DFT results

Formula & Case & Theory & Largest force drawing S back toward the surface [eV/Å] & Vertical rise Δz of S at maximum force [Å] & Angle between the flight direction and the surface normal as the S comes clear [°] & E_kin,∥(S) on clearing the surface [eV] & Slab kinetic energy at the moment of S escape [eV] & Δr_max of the slab atoms as the ejected S comes clear [Å] \\
\hline
(111) surface of copper, initially bare, with 4.6 sulfur atoms added per square nanometer & recoil ejection of S from the surface, outermost S atom with 3 S-Cu bonds to the surface, 4.938 eV recoil along the outward surface normal, 0.66 nm² cell, 0 K, single trajectory & r2SCAN molecular dynamics & 3.59 & 0.69 & 2 & 0.00 & 0.12 & 0.15 \\